Simulation summary

| Compound | Space group | Case | Theory | Remark | Result |
|---|---|---|---|---|---|
| CCN(a) → C2(a) + N(a) on the Rh(211) facet | - | - | RPBE//rev-vdW-DF2 | - | activation energy (E_a) relative to the adsorbed reactant state 1.66 eV |
| non-crystalline In-Ga oxide of metal composition In:Ga = 1:1 | - | In atom (neighbours O at 2.08, 2.10, 2.13 and 2.33 Å; nearest metal Ga at 3.05 Å; 1.89 Å from the defect) with the most spin in its sphere at an O vacancy (charge +1; the missing O was bonded to 1 In and 2 Ga; nearest metals Ga at 1.7 Å, In at 1.9 Å, Ga at 2.6 Å, Ga at 3.3 Å and In at 3.4 Å) | r²SCAN | a learned potential made the glass; this form is never the stable one in HSE06 | s-projected atomic spin population (PAW sphere) 0.068 electrons; spin-up minus spin-down p occupancy of the atom's PAW sphere 0.083 electrons; atomic d spin population ρ_d within the PAW radius 0.009 electrons |
| amorphous oxide with a metal composition of In:Ga:Zn = 1:3:6 | - | O atom (bonded to 3 Ga; 3.13 Å from the defect) at an O vacancy (charge 0; the missing O was bonded to 1 Ga and 3 Zn; nearest metals Zn at 1.5 Å, Ga at 1.5 Å, Zn at 2.0 Å, Zn at 2.3 Å and Zn at 3.4 Å) | HSE06 on r²SCAN geometries | such values missed their lab check; a learned potential made the glass | C_Q(¹⁷O) 5.58 MHz |
| HfF4 (100) | - | reaction Hf* + 4 F* + CH3OH(g) → Hf vacancy + HfF3(OCH3)(g) + HF(g) at a top Hf atom (originally bonded to 6 F), surface area of 1.52 nm² per cell | RPBE//r²SCAN+rVV10 | r2SCAN+rVV10 missed its lab check on which materials etch | overall reaction energy, normalized per atom removed 1.22 eV |
| Al2O3 (amorphous) | - | reaction Al-O + H2O → Al-OH + H-O of one molecule with one Al-O bond, mean value for 3 representative bonds | r²SCAN+rVV10 | barely checked against measurements; a learned potential made the glass; probably about 0.2 eV too low, to judge by coupled cluster on molecules; the search is unsure in glasses with a metal; many such bonds gave no path; at some sites the attacked bond doesn't fully break; at some sites it includes a lasting rearrangement of the glass; at some sites a higher saddle may lie on the way | reaction barrier measured from the free molecule and the empty glass 1.93 eV |
| adsorbed ClF3 on clean TiN(100) | - | coverage 0.86 per nm², reacted: split into Cl (on Ti) and 3 × F (on Ti), 3 Cl-F bonds opened | r²SCAN+rVV10 | this method missed its lab check | energy of reactive adsorption from the gas phase, negative for exothermic adsorption -14.13 eV |
| Mo | Im-3m | foreign Cu atom on the (110) crystal face, unreconstructed vicinal (5 4 -1) surface, steps along [1-11], terrace width 11.5 Å, one Cu per 8.1 Å of step length, Cu substituting for a surface-layer Mo atom in the middle of the terrace | GGA-PBEsol | - | perpendicular distance d_⊥ above the bulk-terminated terrace -0.12 Å; minimum Cu-Mo distance 2.64 Å |
| bare ruthenium(0001) | - | (cyclopentadienyl)tris(dimethylamido)hafnium adsorbed on a full inhibitor layer of hexanethiol (bound by HexSH → C6H13S* + ½ H2; 5.7 per nm²), A = 1.57 nm² per cell | r²SCAN+rVV10 | - | closest Hf···H contact, Hf of the molecule to H of an inhibitor 3.41 Å; vertical distance of the precursor's Hf above the undisturbed layer's highest heavy atom 4.3 Å; q_Bader of the adsorbed molecule 0.01 e |
| amorphous SiO2 with 4.1 OH groups/nm² | - | Zr atom (in ClZr; bonded to Cl, and to 3 O of the surface) of the adsorbed product of the step O-H* + (O)2ZrCl2* → (O)3ZrCl* + HCl (earlier: ZrCl4 binds at O-H and loses Cl as HCl, then the grafted group loses Cl as HCl to another O-H), coverage = 0.69/nm2 | r²SCAN+rVV10 | one small patch, and a learned potential made the glass; the surface is metastable, as it has a lower form; the product may have lower forms | bond length d(Zr-Cl) 2.35 Å; d_min(Zr_ads–O_surf) 1.90 Å; distance from Zr to the farthest surface O atom bonded to it 1.99 Å; height z (z = 0 at the top heavy atom of the adsorbate-free surface) 0.3 Å |
| gas-phase dissociative electron attachment e⁻ + In(MeCp)Me2 → InMe2⁻ + MeCp | - | - | B2GP-PLYP-D3(BJ)//ωB97X-D3(BJ) | not checked against measurements | thermodynamic threshold (T = 0 K) 1.39 eV |
| gas-phase reaction Rh(acac)(cod) → Rh(acac) + cod | - | acac: acetylacetonate, cod: 1,5-cyclooctadiene | a collision-limit estimate on PBE0-D3(BJ) with Lindemann falloff | not checked against measurements; a ground state's spin is unsure | log10(k_max / s⁻¹) at 300 °C in 100 Pa N2, with k_max an upper bound on the rate constant -12.8 |
| a-InGaZnO4 (low density, 5.53 g/cc) | - | O atom (bonded to 3 In and 1 Zn; 3.32 Å from the defect) at interstitial H (charge -1; as H on metal; nearest metals In at 1.7 Å, Zn at 2.7 Å, In at 2.7 Å, Zn at 3.9 Å and Ga at 3.9 Å) | HSE06 on r²SCAN geometries | such values missed their lab check; a learned potential made the glass; usually not the lowest form at this charge; includes a lasting rearrangement of the glass | C_Q(¹⁷O) 1.74 MHz |
| amorphous In-Ga-Zn oxide (In:Ga:Zn = 4:1:1) | - | O atom (bonded to 2 In and 1 Zn at 1.96 to 2.12 Å), defect-free, quenched sample 2 | r²SCAN with semicore states | such values missed their lab check; a learned potential made the glass | C_Q(¹⁷O) 5.89 MHz |
| aqueous-phase rupture of the Si–O linkage by HF in titanium silicate modeled as the cluster Si(OH)3-OTi(OH)3 | - | extra explicit waters: 3, etchant: 1 M, mechanism: associative | ωB97M-V/SMD//B3LYP-D4 | this method missed its lab check; includes the metal's uptake of water; the metal may hold too few waters; forms with a further bridge, which can be much lower, were left out | G(reactant complex) − G(separated reactants) at 25 °C 15.2 kJ mol⁻¹; relative Gibbs energy of TS1 (Si-F formation, 25 °C, separated reactants taken as zero) 49.0 kJ mol⁻¹; ΔG(INT1, adduct) at 25 °C relative to separated reactants 26.5 kJ mol⁻¹; relative Gibbs energy of TS2 (hydrogen transfer, 25 °C, separated reactants as zero) 44.2 kJ mol⁻¹; Gibbs free energy of the second intermediate (adduct) relative to the separated reactants at 25 °C 35.8 kJ mol⁻¹; free energy at 25 °C of the third activated complex (cleavage of the Si-O bond) with the separated reactants taken as zero 40.9 kJ mol⁻¹ |
| W in place of one Al atom 2.5 Å below the Al/Sc-terminated Al3Sc(111) surface | - | - | rev-vdW-DF2 | - | Δz of W from the topmost clean-surface atoms (positive outward) -2.51 Å; W displacement from the ideal lattice site 0.00 Å; nearest-neighbor W–Al distance 2.81 Å; nearest-neighbor W–Sc distance 2.83 Å; net Bader charge of W -1.66 e; largest atomic displacement in the host lattice 0.14 Å |
| C15 Laves phase BaPd2 | Fd-3m | r2SCAN structure | LAK + Boltzmann transport with a constant mean free path | not checked against measurements | transverse Lorentz-force magnetoresistance Δρ/ρ (mean over three axes, B × MFP = 100 T nm) 2.7 %; transverse Lorentz-force magnetoresistance Δρ/ρ (mean over three axes, B × MFP = 1000 T nm) 130 %; orbital magnetoresistance with field parallel to current (average of three axes, B times mean free path = 100 T nm) 0.49 %; orbital magnetoresistance with field parallel to current (average of three axes, B times mean free path = 1000 T nm) 8.1 % |